Calculated properties

formula, system, theory, remark, oxygen-17 hyperfine interaction tensor eigenvalue closest to zero [MHz], ¹⁷O A-tensor eigenvalue of intermediate magnitude [MHz], largest-magnitude principal value of the ¹⁷O hyperfine tensor [MHz], core-polarisation term of the isotropic ¹⁷O HFCC [MHz]
ferroelectric orthorhombic HfO2, "fluorine at the oxygen position adjacent to yttrium at the hafnium position, charge -1, spin 1/2, on the O site with 3 Hf at a mean 2.10 Å, about C1 symmetry, nucleus: O with 4 Hf at 2.12 to 2.21 Å, 2.13 Å from the atom with the most spin", HSE06, this charge is never the stable one; the electron may be partly the host's own, -2.66, -3.50, -25.4, 4.71
α-Al2O3, "platinum at the aluminum position, charge -2, spin 1/2, about C1 symmetry, nucleus: O with 3 Al at 1.81 to 1.84 Å and 1 Pt at 2.01 Å, 2.01 Å from the atom with the most spin", HSE06, this charge is never the stable one, 0.03, 0.71, -21.8, 4.88